DFT results

At the rev-vdW-DF2 level, InGaS2 (P3m1) shows a V/N of 24.1 Å³ per atom.